First-principles data

- amorphous ternary oxide containing gallium and zinc in a mole ratio of 1 to 5, Zn atom (with a share of the trapped electrons; neighbours O at 1.94, 2.10 and 2.14 Å; nearest metal Zn at 2.42 Å; 1.59 Å from the defect) at an O vacancy (charge 0; the missing O was bonded to 1 Ga and 2 Zn; nearest metals Zn at 1.6 Å, Zn at 1.6 Å, Ga at 2.4 Å, Zn at 2.7 Å and Zn at 2.8 Å): r2SCAN (remark: such values missed their lab check; a learned potential made the glass; the sign means little, as η is near 1) ⁶⁷Zn C_Q 21.8 MHz, asymmetry ηQ of the quadrupole coupling tensor 0.98
- amorphous ternary oxide containing gallium and zinc in a mole ratio of 1 to 2, Zn atom (bonded to 3 O; to 4 O without the defect; 2.22 Å from the defect) at an O vacancy (charge 0; the missing O was bonded to 4 Zn; nearest metals Zn at 1.5 Å, Zn at 1.6 Å, Zn at 1.9 Å, Zn at 2.2 Å and Zn at 3.1 Å): HSE06 on r2SCAN geometries (remark: such values missed their lab check; a learned potential made the glass) ⁶⁷Zn C_Q 37.6 MHz
- amorphous ternary oxide containing indium and zinc in a mole ratio of 1 to 2, Zn atom (bonded to 4 O at 1.90 to 2.06 Å), defect-free quenched configuration #4: HSE06 on r2SCAN geometries (remark: such values missed their lab check; a learned potential made the glass) ⁶⁷Zn C_Q -19.1 MHz